| Formula | Symmetry | Functional | Result |
|---|---|---|---|
| Ru2GaAl | Fm-3m | r²SCAN | mean density of states in a window of roughly ±0.2 eV centred on EF 0.798 states/eV per atom; Fermi-surface average of vF 5.229 10⁵ m/s; Hill-averaged shear modulus GH 112.6 GPa; E_Hill 289.6 GPa; c11 342.0 GPa; c12 167.7 GPa |
| Pb3Si5 | Pmm2 | optB88-vdW | shear sound speed (polycrystalline) 1.846 km/s; Debye temperature (elastic) 203.4 K |